DFT results

Calculations on Bi on Ta's site in TaSi2 (P6222) (rich limits set by the pure elements or spontaneous vacancies, ignoring other compounds) with r²SCAN (remark: not checked against measurements) yield a heat of solution of bulk bismuth at the Ta-rich limit of 7.23 eV and a heat of solution of bulk bismuth at the Si-rich limit of 5.85 eV. Calculations on oxygen trapped by the aluminum vacancy in hexagonal Ti2AlN (P6_3/mmc) (O uptake from H2O with H2 evolution, at a site bordered by 3 Ti, counting the cost of creating the vacancy by moving one Al to its elemental phase) with r²SCAN (remark: not checked against measurements) yield a heat of solution without zero-point correction of 1.31 eV and a ZPE-corrected solution energy of 1.08 eV. Calculations on interstitial In in amorphous CaMgSi2O6 (charge state +1, E_F at midgap, averaged over the lowest-energy site of each cell) with r²SCAN (remark: not checked against measurements; a learned potential made the glass) yield a solution energy relative to bulk In of 0.83 eV and a solution energy referenced to the isolated In atom of -1.57 eV. With DD-PBE0 on r²SCAN geometries, we obtain for interstitial Ag in amorphous In2O3 (charge state +2, E_F at midgap, averaged over the lowest-energy site of each cell) (remark: not checked against measurements; a learned potential made the glass) a solution energy referenced to the isolated Ag atom of -2.15 eV. With optB86b-vdW on r²SCAN geometries, we obtain for interstitial Be in HfN (Fm-3m) (remark: not checked against measurements; it pushes an atom of N off its site) a solution energy of Be relative to bulk Be of 5.08 eV. Calculations on I bound to a monovacancy in cubic Pt (Fm-3m) (I neighboring 12 Pt, incl. vacancy formation, μ_I from HI with H2 as product) with PBEsol on rescaled r²SCAN geometries (remark: not checked against measurements; run without spin, though r2SCAN would give the crystal moments) yield a heat of solution without zero-point correction of 2.09 eV and a zero-point-corrected dissolution energy (zero-point term from r²SCAN) of 2.09 eV. With RPBE on r²SCAN geometries, we obtain for Ti on Si's site in Ni3Si (Pm-3m) (rich limits set by the pure elements or spontaneous vacancies, ignoring other compounds) (remark: not checked against measurements) a heat of solution of bulk titanium at the Ni-rich limit of -1.61 eV and a heat of solution of bulk titanium at the Si-rich limit of 0.09 eV. With optB86b-vdW on r²SCAN geometries, we obtain for Os_{Al} in cubic Al3Sc (Pm-3m) (Δμ_i ≤ 0 and vacancy E_f ≥ 0 as the only bounds on the rich limits, no limits from other compounds) (remark: not checked against measurements) a heat of solution of bulk osmium at the Al-rich limit of -0.05 eV and a heat of solution of bulk osmium at the Sc-rich limit of -0.69 eV. With optB86b-vdW on r²SCAN geometries, we obtain for In_{N} in hexagonal TaN (P-62m) (remark: not checked against measurements; may not be converged with the cell's size) a dissolution energy of In with bulk In and N2 as reference states of 11.69 eV. Calculations on Cd_{Ti} in tetragonal Ti2N (P4_2/mnm) (Δμ_i ≤ 0 and vacancy E_f ≥ 0 as the only bounds on the rich limits, no limits from other compounds) with PBEsol on r²SCAN geometries (remark: not checked against measurements) yield a heat of solution of bulk cadmium at the Ti-rich limit of 4.16 eV and a heat of solution of bulk cadmium at the N-rich limit of 1.95 eV. With r²SCAN, we obtain for interstitial Ti in WC (P-6m2) (remark: not checked against measurements) a solution energy of Ti relative to bulk Ti of 9.65 eV. Calculations on interstitial Cu in amorphous Ti37Al27C36 (initially placed in the largest voids and relaxed, averaged over sites) with PBEsol on r²SCAN geometries (remark: not checked against measurements; a learned potential made the glass; an estimate, as the glass settled further at some sites) yield a solution energy relative to bulk Cu of -0.14 eV. With r²SCAN, we obtain for K_{Mo} in hexagonal MoC (P-6m2) (remark: not checked against measurements) a dissolution energy of K with elemental bulk K and Mo as reference states of 10.08 eV. Calculations on Nb on Si's site in Mo3Si (Pm-3n) (rich limits set by the pure elements or spontaneous vacancies, ignoring other compounds) with r²SCAN (remark: not checked against measurements) yield a heat of solution of bulk niobium at the Mo-rich limit of 0.95 eV and a heat of solution of bulk niobium at the Si-rich limit of 2.28 eV. With RPBE on r²SCAN geometries, we obtain for Nb_{Ni} in orthorhombic Ni2Si (Pnma) (most stable of the symmetry-inequivalent sites, chemical-potential limits from the pure elements or the onset of spontaneous vacancies, other compounds neglected) (remark: not checked against measurements) a heat of solution of bulk niobium at the Ni-rich limit of 0.77 eV and a heat of solution of bulk niobium at the Si-rich limit of 0.00 eV. With RPBE on rescaled r²SCAN geometries, we obtain for interstitial Cl in TiAl (P4/mmm) (most stable site, Cl next to 1 Al and 4 Ti, host Al displaced off the lattice sites, Cl taken from Cl2 gas) (remark: not checked against measurements; run without spin, though r2SCAN would give the crystal moments) a heat of solution without zero-point correction of 2.30 eV and a zero-point-corrected dissolution energy (zero-point term from r²SCAN) of 2.35 eV. With RPBE on rescaled r²SCAN geometries, we obtain for interstitial P in TiN (Fm-3m) (most stable site, P takes a site of N and pushes that atom out, P next to 6 Ti and 2 N, host N displaced off the lattice sites, P taken from P2 gas) (remark: not checked against measurements; the small cell strains the interstitial, raising its energy) a heat of solution without zero-point correction of 7.11 eV and a zero-point-corrected dissolution energy (zero-point term from r²SCAN) of 7.18 eV. With r²SCAN, we obtain for Cr_{Nb} in hexagonal NbN (P-6m2) (remark: not checked against measurements) a dissolution energy of Cr with elemental bulk Cr and Nb as reference states of 2.24 eV. With RPBE on r²SCAN geometries, we obtain for Ta_{Rh} in cubic RhAl (Pm-3m) (remark: not checked against measurements) a dissolution energy of Ta with elemental bulk Ta and Rh as reference states of 3.25 eV. Calculations on an excess Fe atom dissolved in fluorosilicate glass (SiOF) at 7% F (charge state +2, E_F at midgap, averaged over the lowest-energy site of each cell) with HSE06 on r²SCAN geometries (remark: not checked against measurements; the glass is a bond-switching model) yield a solution energy referenced to the isolated Fe atom of -1.12 eV. With optB86b-vdW on r²SCAN geometries, we obtain for Mo_{Hf} in hexagonal HfB2 (P6/mmm) (Δμ_i ≤ 0 and vacancy E_f ≥ 0 as the only bounds on the rich limits, no limits from other compounds) (remark: not checked against measurements; may not be converged with the cell's size) a heat of solution of bulk molybdenum at the Hf-rich limit of 2.40 eV and a heat of solution of bulk molybdenum at the B-rich limit of -0.72 eV. With r²SCAN+rVV10, we obtain for one HF molecule in amorphous GeS2 (at one cell's lowest site, centred 3.19 Å from the nearest atom of the undisturbed glass, closest contact H to S 2.21 Å) (remark: not checked against measurements; a learned potential made the glass) a solution energy E_sol (gas-phase reference, negative = bound) of -0.48 eV and a ZPE correction to the solution energy of 0.05 eV. With PBEsol on rescaled r²SCAN geometries, we obtain for B_{i} in cubic ZrC (Fm-3m) (B at the most stable site, with 3 C and 1 Zr neighbors, relative to α-rhombohedral boron) (remark: not checked against measurements) a heat of solution without zero-point correction of 2.38 eV. With DD-PBE0 on r²SCAN geometries, we obtain for an extra Sb atom in amorphous Al2O3 (charge +1, Fermi level at mid-gap, mean over cells' lowest sites) (remark: not checked against measurements; a learned potential made the glass) a solution energy referenced to the isolated Sb atom of -0.17 eV. Calculations on Rh_{P} in hexagonal MoP (P-6m2) (Δμ_i ≤ 0 and vacancy E_f ≥ 0 as the only bounds on the rich limits, no limits from other compounds) with PBEsol on r²SCAN geometries (remark: not checked against measurements) yield a heat of solution of bulk rhodium at the Mo-rich limit of 2.19 eV and a heat of solution of bulk rhodium at the P-rich limit of 3.71 eV. With DD-PBE0 on r²SCAN geometries, we obtain for densified glassy SiO2 with a single Ir interstitial (charge state +2, E_F at midgap, averaged over the lowest-energy site of each cell) (remark: not checked against measurements; the glass is a bond-switching model) a solution energy referenced to the isolated Ir atom of -0.33 eV. With r²SCAN+rVV10 on r²SCAN geometries, we obtain for interstitial Ni in amorphous Y2O3 (charge state +1, E_F at midgap, averaged over the lowest-energy site of each cell) (remark: not checked against measurements; a learned potential made the glass; the glass settled further in some cells) a solution energy relative to bulk Ni of 0.80 eV and a solution energy referenced to the isolated Ni atom of -4.05 eV. Calculations on interstitial Rh in amorphous CaMgSi2O6 (charge state +1, E_F at midgap, averaged over the lowest-energy site of each cell) with HSE06 on r²SCAN geometries (remark: not checked against measurements; a learned potential made the glass) yield a solution energy referenced to the isolated Rh atom of -2.39 eV. With r²SCAN+rVV10, we obtain for one Ne atom in amorphous ZrSiO4 network (min.-energy site, 1 cell, d(center–nearest atom) = 2.48 Å in pristine glass, min. contact d(Ne···O) = 2.60 Å) (remark: not checked against measurements; a learned potential made the glass) a solution energy E_sol (gas-phase reference, negative = bound) of -0.03 eV and a ZPE correction to the solution energy of 0.02 eV. With PBEsol on r²SCAN geometries, we obtain for Co_{Nb} in tetragonal NbAl3 (I4/mmm) (Δμ_i ≤ 0 and vacancy E_f ≥ 0 as the only bounds on the rich limits, no limits from other compounds) (remark: not checked against measurements) a heat of solution of bulk cobalt at the Nb-rich limit of 1.55 eV and a heat of solution of bulk cobalt at the Al-rich limit of -0.14 eV. Calculations on Ge on Ta's site in Ta2AlC (P63/mmc) with RPBE on r²SCAN geometries (remark: not checked against measurements) yield a dissolution energy of Ge with elemental bulk Ge and Ta as reference states of 3.93 eV. With RPBE on r²SCAN geometries, we obtain for Na_{Ti} in cubic RuTi (Pm-3m) (remark: not checked against measurements; may not be converged with the cell's size) a dissolution energy of Na with elemental bulk Na and Ti as reference states of 3.40 eV.